When a free-standing 2D crystal of In2SeS (space group No. 160) (1 layer) is calculated with PBE+rVV10L (remark: doubtful), the electron affinity is 4.37 eV.
When SrAlSnH (11-20) (space group No. 156) (8.9 Å film) is calculated with hybrid DFT (HSE06), the electron affinity is 3.31 eV.
We ran DFT-PBE on Sc5AlN6 (10-10) (space group No. 157) (5.4 Å film) and found that its electron affinity is 2.10 eV.
We ran DFT-PBEsol on Hf2N2O (001) (space group No. 15) (4.8 Å film) and found that its electron affinity is 2.17 eV.
When the (11-20) surface of HgZnTe2 (space group R3m) (11.1 Å film) is calculated with r2SCAN+D4, the electron affinity is 4.04 eV.
We ran TPSS on Pb2SSe (100) (space group No. 129) (8.6 Å film) and found that its electron affinity is 3.24 eV.
When KYF4 (11-20) (space group No. 166) (5.9 Å film) is calculated with rev-vdW-DF2, the electron affinity is 2.00 eV.
We ran DFT-PBEsol on a free-standing 2D crystal of HfZr2TiS8 and found that its electron affinity is 5.55 eV.